Simulation summary

* bare monoclinic-phase HfO₂ (-111) substrate, C atom (in C11H10Co2O5; bonded to O and Co, and to Hf of the surface) of the adsorbed product of the step CCTBA → CO* + C11H10Co2O5* (CCTBA dissociates at its Co-C bond), adsorbate coverage of 0.76 per nm²: r2SCAN ΔSCF on r2SCAN+rVV10 geometries (remark: its lab check passed, but had no case like this; the product may have lower forms; less sure, as electrons probably drifted into a level that the hole pulls down) core-level C 1s binding energy (from the vacuum level of the adsorbate-free surface, calibrated to one measured line) 292.32 eV
* O-covered Ir(111) (0.25 ML, fcc sites, 2×2), C atom (bonded to H and 2 C, and to O of the surface) of intact adsorbed CpH, adsorbate coverage of 0.98 per nm²: RPBE ΔSCF on r2SCAN+rVV10 geometries (remark: its lab check passed, but had no case like this; a bond of the surface opens) core-level C 1s binding energy (from the Fermi level, calibrated to one measured line) 285.37 eV
* α-cristobalite SiO2(101) with 4.9 single silanols per nm², C atom (in C8H17CoN2; bonded to 2 N and C) of the adsorbed product of the step O-H* + Co(iPr-amd)2 → O-Co(iPr-amd)* + HiPr-amd (iPr-amd = N,N'-diisopropylacetamidinato), coverage 0.61 per nm²: HSE06 ΔSCF on r2SCAN+rVV10 geometries (remark: its lab check passed, but had no case like this; the product may have lower forms; less sure, as electrons probably drifted into a level that the hole pulls down) core-level C 1s binding energy (from the vacuum level of the adsorbate-free surface, calibrated to one measured line) 292.23 eV
* bare TiN(100) surface, C atom (in C9H17N2Zr; bonded to H, 2 C and Zr; one of 5 alike) of the adsorbed product of the step ZrCp(NMe2)3 → Zr(C5H5)(NMe2)2* + NMe2*, adsorbate coverage of 0.86 per nm²: RPBE ΔSCF on r2SCAN+rVV10 geometries (remark: its lab check passed, but had no case like this; the program warned about the relaxation's electronic state; the product may have lower forms) core-level C 1s binding energy (from the Fermi level, calibrated to one measured line) 285.16 eV
* hydroxylated α-Al₂O₃ (0001) facet with bridge-bonded OH at a surface concentration of 15.3/nm², C atom (in C10H24N3W; bonded to 3 H and N; one of 2 alike) of the adsorbed product of the step O-H* + W(NtBu)2(NMe2)2 → O-W(NtBu)2(NMe2)* + HNMe2, adsorbate coverage of 0.73 per nm²: PBEsol ΔSCF on r2SCAN+rVV10 geometries (remark: its lab check passed, but had no case like this; the product may have lower forms) core-level C 1s binding energy (from the vacuum level of the adsorbate-free surface, calibrated to one measured line) 289.43 eV
* O(2×2)/Ru(0001) surface with hcp-site O at 1/4 ML coverage, C atom (bonded to 3 H and C; 5.1 Å above the adsorbate-free surface's top heavy atom; one of 3 alike) of intact adsorbed Mo(NtBu)2(NMe2)2, adsorbate coverage of 0.57 per nm²: RPBE ΔSCF on r2SCAN+rVV10 geometries (remark: its lab check passed, but had no case like this; the hole is probably overscreened in this small cell; a charge-transfer final state, so the main line may lie higher) core-level C 1s binding energy (from the Fermi level, calibrated to one measured line) 285.39 eV
* bare W(110) slab, C atom (in CH3; bonded to 3 H, and to 3 W of the surface) of the adsorbed product of the step GaMe3 → GaMe2* + Me*, adsorbate coverage of 0.88 per nm²: PBEsol ΔSCF on r2SCAN+rVV10 geometries (remark: its lab check passed, but had no case like this; the product may have lower forms) core-level C 1s binding energy (from the Fermi level, calibrated to one measured line) 284.56 eV
* fluorinated wurtzite ZnO(10-10), with 11.9 F per nm², C atom (bonded to 3 H and Si; one of 2 alike) of intact adsorbed SiMe2(NMe2)2, coverage 0.75 per nm²: PBEsol ΔSCF on r2SCAN+rVV10 geometries (remark: its lab check passed, but had no case like this; the surface is metastable, as it has a lower form; a bond of the surface opens) core-level C 1s binding energy (from the vacuum level of the adsorbate-free surface, calibrated to one measured line) 290.92 eV
* bare Rh(111), C atom (in C2H6N; bonded to 3 H and N; one of 2 alike) of the adsorbed product of the step SiMe3* → SiMe2* + Me* (earlier: SiMe3(NMe2) dissociates at its bond to NMe2), coverage 1.01 per nm²: RPBE ΔSCF on r2SCAN+rVV10 geometries (remark: its lab check passed, but had no case like this; the product may have lower forms) core-level C 1s binding energy (from the Fermi level, calibrated to one measured line) 285.03 eV
* bare cubic TaN(100), distorted, C atom (bonded to H and 2 C, and to Ta of the surface) of intact adsorbed Pt(MeCp)Me3, coverage 0.65 per nm²: PBEsol ΔSCF on r2SCAN+rVV10 geometries (remark: its lab check passed, but had no case like this; the thin slab distorts; the surface is metastable, as it has a lower form; partly dissociated, with a bond stretched by over 18%; the slab is probably too thin, so it may be 0.4 eV off) core-level C 1s binding energy (from the Fermi level, calibrated to one measured line) 284.19 eV
* InGaZnO₄ (amorphous, 6.9 surface OH per nm²), C atom (in C6H17HfN2O; bonded to 3 H and C; one of 2 alike) of the adsorbed product of the step O-Hf(NEtMe)3* + H2O → O-Hf(NEtMe)2(OH)* + HNEtMe (earlier: Hf(NEtMe)4 binds at O-H and loses NEtMe as HNEtMe), adsorbate coverage of 0.86 per nm²: HSE06 ΔSCF on r2SCAN+rVV10 geometries (remark: its lab check passed, but had no case like this; one small patch, and a learned potential made the glass; the surface is metastable, as it has a lower form; the product may have lower forms) core-level C 1s binding energy (from the vacuum level of the adsorbate-free surface, calibrated to one measured line) 289.02 eV
* Mo(110) slab with a p(2×1) array of O adatoms in threefold-coordinated hollows (½ monolayer), C atom (bonded to O and Ru, and to 3 Mo of the surface; one of 2 alike) of intact adsorbed tricarbonyl(1,3-cyclohexadiene)ruthenium, adsorbate coverage of 0.89 per nm²: r2SCAN ΔSCF on r2SCAN+rVV10 geometries (remark: its lab check passed, but had no case like this; a bond of the surface opens) core-level C 1s binding energy (from the Fermi level, calibrated to one measured line) 284.67 eV
* bare SnO₂ rutile (110) surface, C atom (in C5HF6O2; bonded to 3 F and C; one of 2 alike) of reacted hexafluoroacetylacetone (enol) (split into C5HF6O2 (on Sn) and H (on O)), adsorbate coverage of 0.78 per nm²: PBEsol ΔSCF on r2SCAN+rVV10 geometries (remark: its lab check passed, but had no case like this; other products may be lower) core-level C 1s binding energy (from the vacuum level of the adsorbate-free surface, calibrated to one measured line) 297.64 eV
* bare GaN(10-10) surface, C atom (bonded to H and 2 C, and to Ga of the surface) of intact adsorbed Pt(MeCp)Me3, adsorbate coverage of 1.01 per nm²: r2SCAN ΔSCF on r2SCAN+rVV10 geometries (remark: its lab check passed, but had no case like this; partly dissociated, with a bond stretched by over 18%; at best metastable, as a reacted form is lower) core-level C 1s binding energy (from the vacuum level of the adsorbate-free surface, calibrated to one measured line) 289.03 eV
* clean Ge(100)-p(2×2) with buckled dimers, C atom (in C6H14N; bonded to 3 H and C; one of 4 alike) of the adsorbed product of the step SiH3(NiPr2) → SiH3* + NiPr2*, adsorbate coverage of 0.78 per nm²: HSE06 ΔSCF on r2SCAN+rVV10 geometries (remark: its lab check passed, but had no case like this; the product may have lower forms) core-level C 1s binding energy (from the vacuum level of the adsorbate-free surface, calibrated to one measured line) 289.21 eV
* bare β-Ga₂O₃ (010) surface, C atom (bonded to H and 2 C, and to Ga of the surface) of intact adsorbed acetylacetone (enol), adsorbate coverage of 0.73 per nm²: r2SCAN ΔSCF on r2SCAN+rVV10 geometries (remark: its lab check passed, but had no case like this; the surface is metastable, as it has a lower form; at best metastable, as a reacted form is lower; a bond of the surface opens) core-level C 1s binding energy (from the vacuum level of the adsorbate-free surface, calibrated to one measured line) 289.96 eV
* bare h-La₂O₃(0001), C atom (in C4F3; bonded to F and C, and to O of the surface; C-F 1.33 Å, C-C 1.46 Å, C-surface O 1.21 Å) of reacted hexafluorobutadiene (split into 3 × F (on La) and C4F3 (on La and O)), adsorbate coverage of 0.83 per nm²: HSE06 ΔSCF on r2SCAN+rVV10 geometries (remark: its lab check passed, but had no case like this; other products may be lower; a little less sure, as it converged slowly) core-level C 1s binding energy (from the vacuum level of the adsorbate-free surface, calibrated to one measured line) 294.83 eV
* hydroxylated monoclinic ZrO2(-111), with 4.5 bridging OH per nm², C atom (bonded to 3 H and C) of intact adsorbed EtI, coverage 0.75 per nm²: PBEsol ΔSCF on r2SCAN+rVV10 geometries (remark: its lab check passed, but had no case like this) core-level C 1s binding energy (from the vacuum level of the adsorbate-free surface, calibrated to one measured line) 290.21 eV
* Si₀.₅Ge₀.₅(100)-p(2×2) (clean, asymmetric-dimer model), C atom (bonded to H and 2 C; one of 5 alike) of intact adsorbed aniline, adsorbate coverage of 0.82 per nm²: r2SCAN ΔSCF on r2SCAN+rVV10 geometries (remark: one random arrangement of the alloy; less sure, as electrons probably drifted into a level that the hole pulls down) core-level C 1s binding energy (from the vacuum level of the adsorbate-free surface, calibrated to one measured line) 290.07 eV
* NiSi(010) (clean surface, Pnma indexing, b = shortest axis), C atom (bonded to 2 C and 2 Co) of intact adsorbed dicobalt hexacarbonyl tert-butylacetylene, adsorbate coverage of 0.44 per nm²: RPBE ΔSCF on r2SCAN+rVV10 geometries (remark: its lab check passed, but had no case like this; the thin slab distorts; the surface is metastable, as it has a lower form; partly dissociated, with a bond stretched by over 18%; a bond of the surface opens) core-level C 1s binding energy (from the Fermi level, calibrated to one measured line) 283.52 eV
* bare Cu(111), C atom (bonded to 3 H and Si; one of 3 alike) of intact adsorbed trimethyl(pyrrolidino)silane, coverage 0.67 per nm²: PBEsol ΔSCF on r2SCAN+rVV10 geometries (remark: its lab check passed, but had no case like this) core-level C 1s binding energy (from the Fermi level, calibrated to one measured line) 283.90 eV
* bare Pt(111), C atom (in C5MoO5; bonded to O, and to 3 Pt of the surface) of reacted Mo(CO)6 (split into C5MoO5 (on Pt) and CO (on Pt)), coverage 0.94 per nm²: r2SCAN ΔSCF on r2SCAN+rVV10 geometries (remark: its lab check passed, but had no case like this; other products may be lower) core-level C 1s binding energy (from the Fermi level, calibrated to one measured line) 285.77 eV
* hydroxylated anatase TiO₂(001) surface (4.7 terminal OH/nm²), C atom (bonded to 3 H and C; one of 3 alike) of intact adsorbed NEt3, adsorbate coverage of 0.78 per nm²: HSE06 ΔSCF on r2SCAN+rVV10 geometries (remark: the real surface's full reconstruction is left out; at best metastable, as a reacted form is lower) core-level C 1s binding energy (from the vacuum level of the adsorbate-free surface, calibrated to one measured line) 290.09 eV
* bare Si(111), with adatoms and rest atoms (2×2), C atom (in C2H6Al; bonded to 3 H and Al; one of 2 alike) of reacted AlMe3 (split into C2H6Al (on Si) and CH3 (on Si)), coverage 0.65 per nm²: PBEsol ΔSCF on r2SCAN+rVV10 geometries (remark: its lab check passed, but had no case like this; the real surface's full reconstruction is left out; other products may be lower) core-level C 1s binding energy (from the vacuum level of the adsorbate-free surface, calibrated to one measured line) 287.67 eV